How well do first-principles methods describe Hf5GaSb3 (P63/mcm)?

### Lattice constant a
| source | value | notes |
|---|---|---|
| DFT-r2SCAN | 8.583 Å | calculated |
| lab | 8.475 Å | hexagonal |

### Lattice constant c
| source | value | notes |
|---|---|---|
| DFT-r2SCAN | 5.76 Å | calculated |
| lab | 5.719 Å | hexagonal |

### Density
| source | value | notes |
|---|---|---|
| DFT-PBE | 11.8 g/cm³ | calculated |
| DFT-r2SCAN | 12 g/cm³ | calculated |
| lab | 12.398 g/cm³ | hexagonal, X-ray density |